Q: What does TASK give for an O vacancy with added 2 H near the interface of Si4O5N2 on Si(001) (0.3 Å into the amorphous Si4O5N2 from interface 1) (remark: one site in one model; shallow levels aren't counted)?
A: The charge state stable for all Fermi levels in the Si band gap is 0.00 e.

Q: What does HSE06 give for near-interface O vacancy in HfO2/Si(001) (6.6 Å into the amorphous HfO2 from interface 2, the lower (001) face of Si against HfO2, at a site bonded to 3 Hf) (remark: one site in one model; shallow levels aren't counted; a lower structure may be missing)?
A: The charge state stable for all Fermi levels in the Si band gap is 2 e.

Q: What does r²SCAN give for a Si dangling bond (backed by three O) with added H near the interface of SiO2 on Si(110) (4.3 Å into the amorphous SiO2 from interface 2) (remark: one site in one model; shallow levels aren't counted; a lower structure may be missing)?
A: The charge state stable for all Fermi levels in the Si band gap is 0.00 e.